Simulation summary

compound  space group  system  functional  remark  result
CuAl2  I4/mcm  Cd on Cu's site  r²SCAN  -  QTAIM atomic charge q(Cd) -1.48 e; magnetic moment on the Cd atom 0 μ_B; shortest cadmium-copper distance 2.46 Å; shortest cadmium-aluminum distance 2.71 Å
gas-phase reaction MoH2Cp2 + Si(CH3)(OSiH3)3 → MoH2(CH3)Cp + Si(OSiH3)3(cyclo[CHCHCHCHCH])  -  second reactant: a molecular model of a methyl; surface modeled: a low-k organosilicate  ωB97M-V//ωB97X-D3(BJ)  -  ratio of the Eckart tunneling-corrected to the uncorrected rate constant for the highest TS at 100 °C 1; ratio of the Eckart tunneling-corrected to the uncorrected rate constant for the highest TS at 200 °C 1; ratio of the Eckart tunneling-corrected to the uncorrected rate constant for the highest TS at 300 °C 1; ratio of the Eckart tunneling-corrected to the uncorrected rate constant for the highest TS at 400 °C 1
single In adatom at a triangular-microfacet step edge (B step) on the (111) face of Rh  -  -  GGA-PBEsol  the same calculation in r2SCAN+rVV10 missed its lab check on barriers  diffusion barrier for hops on the terrace above the step 0.078 eV; activation energy for adatom hopping along the foot of the step 0.364 eV; interlayer hopping barrier Ea, upper step edge → lower terrace 0.368 eV; Schwoebel barrier for hopping over the step edge (descent saddle less terrace saddle) 0.342 eV; energy barrier for an adatom at the upper step edge to descend by exchange with a step-edge atom 0.710 eV; excess energy of the exchange-descent transition state over the terrace-diffusion transition state 0.684 eV
4H-SiC(0001) with a single hydrogen atom chemisorbed on each first-layer Si atom  -  etch step (*C)3Si• + CHF3(g) → (*C)3SiF + CHF2(g) (the dangling bond taking F from CHF3), 0.98 nm² cell  r2SCAN+rVV10  on the hexagonally stacked one of this polytype's two terraces; charges from the smooth valence density  atoms-in-molecules charge on the reacting silicon atom in the transition structure 2.44 e; atoms-in-molecules charge on the reacting carbon atom in the transition structure 1.55 e; atoms-in-molecules charge on the reacting fluorine atom in the transition structure -0.67 e
bond scission of adsorbed Al(CH3)2Cl that gives Al(CH3)Cl* and CH3* on the Al-terminated (100) surface of NiAl  -  -  RPBE//rev-vdW-DF2  this method puts whole depositions too far uphill  surface reaction energy ΔE, each adsorbate in its own cell -0.60 eV
reaction Zr(CH3)2Cp2* → Zr(cyclo[CCHCHCHCH])(CH3)2(Cp)* + H* on Al-terminated D023-ZrAl3(110)  -  -  rev-vdW-DF2  this method missed its lab check  forward activation barrier from the adsorbed reactant 0.75 eV; energy of the activated complex relative to the reactant in the gas phase 0.00 eV
one Re atom on free-standing monolayer 1H-WS2 with O in place of one S of the upper face  -  -  RPBE on r2SCAN+rVV10 geometries  the same calculation in r2SCAN+rVV10 missed its lab check  ΔETS for atom permeation, referenced to the gas-phase atom 2.33 eV; saddle-point energy for permeation through the sheet, relative to an adatom on the pristine sheet 2.77 eV
product complex for the gas-phase protonolysis reaction ZrH2Cl2 + H2 → ZrH3Cl + HCl  -  singlet  ωB97M-V//ωB97X-D3(BJ)  not checked against measurements  H(298 K) − ΣH(free reactants, 298 K) 172.4 kJ mol⁻¹
Ga vacancy near the pseudomorphic Al0.25Ga0.75N/GaN(0001) interface  -  6.2 Å into the GaN from interface 1, the Ga face, (0001), of GaN against Al0.25Ga0.75N, at a site bonded to 4 N  HSE  one site in one model; the defect moves or rebonds away from this site  net magnetic moment (spin only) in charge state +3 0.00 μ_B; shortest N-N distance across the vacancy in charge state +3 1.53 Å
reaction Ni(CH2CHCH2)* + O* → Ni(CH2CHCH)* + OH* on the Ni(111) surface  -  -  RPBE//rev-vdW-DF2  this method puts whole depositions too far uphill  surface reaction energy ΔE, each adsorbate in its own cell 0.84 eV
α-cristobalite SiO2(101) with 2.4 OSiMe3 and 2.4 OH per nm²  -  C atom (bonded to 3 H and Al) of intact adsorbed AlMeCl2, coverage 0.61 per nm²  r2SCAN on r2SCAN+rVV10 geometries  one of several forms of this termination  ground-state Bader charge of C -0.73 e; Bader charge on C in the core-hole state, including the charge of the hole -1.40 e; adsorbate's uptake of Bader electrons in response to core ionisation (overstates the charge transfer) 0.09
MgO  Fm-3m  vanadium (V, which isn't a vacancy) on Mg's site, net spin 2 μB at charge +1 and 3 μB at charge 0  DD-r2SCAN  -  charge-state transition level (0/+1) referenced to the VBM 4.56 eV; charge-state transition level (0/+1) under the CBM 4.06 eV
interstitial Ir in amorphous LaAlO3  -  charge +3, mean over cells' lowest sites  r²SCAN  this method missed its lab check; a learned potential made the glass  shortest Ir–X distance (X = any atom) 1.94 Å
orthorhombic Hf0.5Zr0.5O2 sandwiched between two TiN(111) electrodes with 5.6 extra O/nm²  -  O atom (bonded to 3 Ti at 1.99 to 2.36 Å and 1 Hf at 2.10 Å; 2.2 Å from the defect's centre; 1.2 Å outside the electrode's outer plane that the polarization points towards) at interstitial F (2.4 Å into the orthorhombic Hf0.5Zr0.5O2 from the electrode's outer plane that the polarization points towards) in a stack  r²SCAN  one small model of the interface; the oxide has a head-to-head domain wall  ground-state Bader charge of O -1.37 e
a-In–Ga–Zn–O with cation ratio In:Ga:Zn = 2:1:2  -  O atom (bonded to 2 In and 1 Ga at 1.85 to 2.07 Å), defect-free, quenched sample 6  HSE06 on r2SCAN geometries  such values missed their lab check; a learned potential made the glass  C_Q (e²qQ/h) of ¹⁷O 5.03 MHz
β-Si3N4(0001) with 6.0 Si-H and 6.0 NH per nm²  -  etch step (*N)2(*NH)SiH + HF(g) + H2O(g) → (*N)(*NH)SiHF + *NH + H2O(g) (HF breaking the Si-N back bond (to *N), with H2O as the proton's relay), 1.50 nm² cell  r2SCAN+rVV10  -  barrier ZPE correction (referenced to the adsorbed initial state) 0.01 eV; ZPE(TS) − ZPE(separated reactants) 0.20 eV; vibrational zero-point term in the energy of co-adsorption of both unreacted molecules 0.19 eV; ZPVE term in ΔEr (sep. reactants → sep. products) 0.12 eV
amorphous Ga2O3  -  O atom (of a hydroxyl; neighbours Ga at 1.86 Å (which has 4 O), Ga at 1.97 Å (5 O); H at 0.968 Å; 0.97 Å from the defect) at interstitial H (charge -1; as a hydroxyl; nearest metals Ga at 2.4 Å, Ga at 2.4 Å, Ga at 2.9 Å, Ga at 3.3 Å and Ga at 3.4 Å)  HSE06 ΔSCF on r2SCAN geometries  a learned potential made the glass; metals trap two of the electrons; includes a lasting rearrangement of the glass; without the cell's charged background, about 0.2 eV higher per unit of positive charge  O 1s core-level binding energy shift relative to the O average in the defect-free film 1.82 eV
TS2 for Si–O bond cleavage in SiF3-OSiH3 (SiO2 cluster model) by aqueous OH⁻  -  1 further explicit water, etchant at 1 mol/L, associative path; at this point: Si-O breaks and H transfer  ωB97M-V/SMD//B3LYP-D4  -  WBI(Si–O_leaving) 0.12; net atomic charge of the silicon centre from intrinsic atomic orbitals 2.09 e; IAO partial charge of the leaving oxygen atom -1.07 e
clean (100) surface of TiN  -  surface Ti atom (bonded to 5 N, and to O of the adsorbate; 0.3 Å above the adsorbate-free surface's top heavy atom) beside intact adsorbed MoOCl4, coverage 0.86 per nm²  r2SCAN ΔSCF on r2SCAN+rVV10 geometries  its lab check passed, but had no case like this; partly dissociated, with a bond stretched by over 18%; may be in another magnetic state; may include a change of magnetic state  binding energy offset of the titanium 2p3/2 photoemission peak from the substrate's own peak -0.08 eV; final-state (screening) contribution to the Ti 2p3/2 binding energy shift from the substrate line -0.38 eV
Os2Al3  I4/mmm  free-standing 1.1 nm thick (110) film, 5 atomic layers  RPBE on rescaled r2SCAN geometries  this method missed its lab check on elements' work functions  work function 4.67 eV
metal-ferroelectric-metal stack of (001)-oriented Pca2_1 Hf0.5Zr0.5O2 and Si-terminated CoSi2(001) at zero bias  -  8 cation planes thick, ordered alloy, fluorite-type CoSi2 strained to fit the film, abrupt single-domain model, polarization counted from cubic fluorite, with 1/2 O removed and 1/2 N added for each outermost cation at its top interface, polarized toward the top interface, at the interface that the polarization points toward  r2SCAN+rVV10  not checked against measurements; the electrode is strained by up to 5.1%  areal density of Zr(film)–Si(electrode) contacts 15.1 per nm²; shortest Zr(film)–Si(electrode) distance 2.87 Å; mean separation of film Zr and electrode Si atoms in contact across the interface 2.96 Å; areal density of Hf(film)–Si(electrode) contacts 15.1 per nm²; shortest Hf(film)–Si(electrode) distance 2.91 Å; mean separation of film Hf and electrode Si atoms in contact across the interface 3.00 Å
Pd diffusion along the coincidence interface of Cu(111) with Si-terminated 3C-SiC(111)  -  matched at 13:9 surface cells, rotated by 13.9°, SiC strained by -1.4% and -1.4%  RPBE  the same calculation in r2SCAN missed its lab check; an idealized interface  migration energy of the Pd–vacancy pair on Cu sites along [-101] 0.75 eV; migration energy of the Pd–vacancy pair on Cu sites along [1-21] 0.75 eV
Ru-doped Σ3 (111)[1-10] symmetric tilt grain boundary of fcc Ir  -  most stable site, one solute atom per 0.77 nm²  r²SCAN  -  distance from the Ru solute to the nearest Ir atom 2.71 Å; q_Bader of the Ru solute 0.36 e; ruthenium solute atomic volume from Voronoi analysis 14.1 Å³
a-InGaO (In:Ga = 2:1)  -  O atom (bonded to 2 In and 2 Ga; 3.83 Å from the defect) at an O vacancy holding one H (charge -1; as H on metal; the missing O was bonded to 1 In and 2 Ga; nearest metals In at 1.7 Å, Ga at 1.9 Å, Ga at 2.4 Å, In at 3.2 Å and Ga at 3.4 Å)  LAK on r2SCAN geometries  such values missed their lab check; a learned potential made the glass; it may ionize in a larger cell; metals trap two of the electrons, and in HSE06 such forms are almost never as stable as charge +1  C_Q (e²qQ/h) of ¹⁷O 0.89 MHz